{"formula": "SiOCH model surface of methylated a-SiO2 (2.8 Si-CH3/nm², 1.4 OH/nm²)", "case": "reaction O-H* + MoO2Cl2 → O-MoO2Cl* + HCl at a full inhibitor layer of trimethoxy(propyl)silane (bound by Si(nPr)(OMe)3 + H* → SiC5H13O2* + CH4O; 0.7 per nm²), at a gas pressure of 10 Pa, in a 1.45 nm² simulation cell", "xc": "transition-state theory on r2SCAN+rVV10", "remark": "not checked against measurements; one patch of a glass that a learned potential made; the slab may have a lower form; with estimated vibrations", "base-10 logarithm of the per-site net rate in s⁻¹ at 250 °C, assuming no competing reactions": -7.0, "base-10 logarithm of the per-site net rate in s⁻¹ at 400 °C, assuming no competing reactions": -5.5, "base-10 logarithm of the per-site net rate in s⁻¹ at 550 °C, assuming no competing reactions": -4.5}
{"formula": "amorphous Si3N4 with 4.3×10¹⁴ cm⁻² NH2 and 4.3×10¹⁴ cm⁻² NH", "case": "reaction [C4H11N]* + MoO2Cl2 → [C4H11N]·MoO2Cl2 at a full inhibitor layer of butylamine (bound by BuNH2 → C4H11N*; 1.7 per nm²), at a gas pressure of 10 Pa, in a 1.16 nm² simulation cell", "xc": "transition-state theory on HSE06-D3(BJ)//r2SCAN+rVV10", "remark": "not checked against measurements; an unconfirmed saddle; its edge-sharing tetrahedra may be unusually reactive; one patch of a glass that a learned potential made; the slab has a lower form; with estimated vibrations", "base-10 logarithm of the per-site net rate in s⁻¹ at 250 °C, assuming no competing reactions": 3.3, "base-10 logarithm of the per-site net rate in s⁻¹ at 400 °C, assuming no competing reactions": 4.2, "base-10 logarithm of the per-site net rate in s⁻¹ at 550 °C, assuming no competing reactions": 4.1}